| crystal | symmetry | case | method | remark | result |
|---|---|---|---|---|---|
| Ta3Ir2PtAl2Sb | I-4m2 | - | r²SCAN | - | V/N 18.7 Å^3/atom |
| CaCu4Zn5In2(212) surface | P4/mbm | - | r²SCAN | - | specific surface energy 1.10 J m-2 |
| YB3O6 | Cccm | - | r2SCAN+rVV10 | - | D_calc 3.72 g cm⁻³; energy relative to the most stable decomposition products 106 meV/atom; energy of cohesion 6.95 eV per atom |
| KY2InSe4 | P2/m | - | DD-r2SCANH with spin-orbit coupling | - | difference between the lowest direct and fundamental band gaps (E_dir − Eg) in DD-r2SCANH 0.32 eV |
| W6Re2PtC7 | R-3m | - | r²SCAN | - | D_calc 16.63 g cm⁻³; energy relative to the most stable decomposition products 44 meV/atom; energy of cohesion 7.76 eV per atom; DOS(EF) 0.23 per eV per atom |
| Zn6BeAl10GeO24 | C2 | - | r²SCAN | - | formation enthalpy -2.71 eV per atom |
| CuBF4 | I-4 | - | HSE06 | - | computed bandgap 3.76 eV |
| SiC2H3F3 | Pma2 | - | r2SCAN+rVV10 | - | V/N 10.5 Å^3/atom |
| Lu2MnSi4 | Amm2 | neutral vacancy on the Mn sublattice (VMn) | r²SCAN | - | change in total supercell magnetisation on introducing a vacancy 2.34 Bohr magnetons |
| YScS3 | Pnma | - | r²SCAN | - | shear modulus of elasticity 39 GPa; Young's modulus of elasticity 100 GPa |
| Ac2CuO4 | I4/mmm | - | r²SCAN | - | D_calc 8.75 g cm⁻³; energy relative to the most stable decomposition products 36 meV/atom; energy of cohesion 5.98 eV per atom |
| AlN | P4_2/mnm | - | LDA | - | mean surface energy of the equilibrium morphology 2.14 J m-2; largest {hkl} Wulff area fraction 56 %; degree of flatness of the equilibrium particle shape 1; particle elongation (Gibbs–Wulff construction) 1.44; degree of sphericity of the equilibrium crystal habit 0.87; formation energy of a 5 nm nanoparticle -1.467 eV per atom |
| Sr4Co3TeO12 | R-3 | - | r2SCAN+U | - | D_calc 5.96 g cm⁻³; energy relative to the most stable decomposition products 69 meV/atom |
| Zr2Cu2Zn15 | R-3m | - | r²SCAN | - | computed bandgap 0.00 eV |
| Mg3Pt3Au2B(010) surface | Pmc2_1 | - | r²SCAN | - | workfunction 4.45 eV |
| ScFeOs2Al2(11-21) surface | P-3m1 | - | r²SCAN | - | workfunction 3.85 eV |
| CdAl2SiP4 | Pmn2_1 | - | QSGW with the vertex | - | vertex-corrected QSGW band gap 2.72 eV; minimum direct band gap from QSGW with vertex corrections 2.93 eV |
| Ni5Zn2B2As(110) surface | P4/mbm | - | RPBE | on (110), next to As, B and Ni | RPBE dissociative adsorption energy of H2 (adjacent fragments) 0.38 eV |
| Y2CTe | P6_3/mmc | - | r2SCAN+rVV10 | - | formation enthalpy -1.12 eV per atom |
| Hf2TiTe2 | I4/mmm | (001) surface | r2SCAN+D4 | - | specific surface energy 0.16 J m-2 |
| ScAl6BC6 | R-3m | - | r²SCAN | - | magnetic moment per atom 0.00 μB/atom |
| Tl4AlBr3Cl4(20-21) surface | P6_3 | - | r2SCAN+rVV10 | - | specific surface energy 0.21 J m-2 |
| LiAgBeGeS4 | I-4 | Ga on Ge's site | r2SCAN, against HSE06's band edges | - | donor ionization energy ΔED from the conduction band edge 3.06 eV; depth of the impurity acceptor level above the top of the valence band 0.22 eV; trap depth of the deepest defect level, relative to the nearest band edge 0.22 eV |
| LiBa2Mg2Al5N8(01-1) surface | P-1 | - | r²SCAN | - | ionisation potential from a semi-local functional 2.53 eV; depth of the conduction band minimum below the vacuum level in semilocal DFT -0.32 eV |
| LaCoAl2(010) surface | Cmcm | - | RPBE | - | DFT-RPBE adsorption energy Ead of molecularly adsorbed N2 -0.76 eV |
| La2YMgO5Cl | Pcca | - | r2SCAN+rVV10 | - | computed bandgap 3.27 eV |
| ordered Mg0.5Zn0.5BeSe2 | Pc | - | r2SCAN+rVV10 | - | computed bandgap 3.25 eV |
| SrGe2 | P-3m1 | - | r²SCAN | - | formation enthalpy -0.57 eV per atom |
| Zr9Be8PbSi8Bi | P2/m | - | r²SCAN | - | shear modulus of elasticity 75 GPa; Young's modulus of elasticity 183 GPa |
| Mg2Zr | P-3m1 | - | PBEsol | - | bulk modulus B0 50 GPa |
| Cd3BeTe4 | P6_3mc | - | r2SCAN+rVV10 | - | V/N 31.1 Å^3/atom |
| CsHf2N3 | Cmc2_1 | - | r²SCAN | - | magnetic moment per atom 0.00 μB/atom |